{"compound": "amorphous InGaZnO4 (a-InGaZnO4)", "system": "O atom (neighbours Ga at 1.79 Å (which has 3 O), Zn at 1.97 Å (5 O), Zn at 2.00 Å (5 O); 2.6 Å from the defect) at an O vacancy (charge +1; the missing O was bonded to 1 In, 1 Ga and 2 Zn; nearest metals Ga at 1.9 Å, Zn at 2.0 Å, In at 2.5 Å, Zn at 2.6 Å and Zn at 3.3 Å)", "method": "LAK on r2SCAN geometries", "remark": "not checked against measurements; a learned potential made the glass; it may ionize in a larger cell; this form is never the stable one in HSE06", "¹⁷O isotropic hyperfine coupling constant [MHz]": -57.6, "principal ¹⁷O HFCC (smallest in magnitude) [MHz]": -46.4, "¹⁷O hyperfine tensor eigenvalue of second-largest magnitude [MHz]": -46.5, "¹⁷O hyperfine tensor eigenvalue of greatest magnitude [MHz]": -79.8}